First-principles data

At the DFT (r2SCAN) level, a Ga atom (bonded to 4 O; 2.96 Å from the defect) at interstitial H (charge -1; as H on metal; nearest metals Zn at 1.6 Å, Zn at 1.8 Å, Ga at 2.8 Å, Ga at 3.0 Å and In at 3.1 Å) in amorphous phase of InGaZnO₄ (3 K/ps quench) (remark: such values missed their lab check; a learned potential made the glass; usually not the lowest form at this charge) shows a quadrupole coupling C_Q of ⁷¹Ga of 13.3 MHz and a field-gradient asymmetry η of 0.42.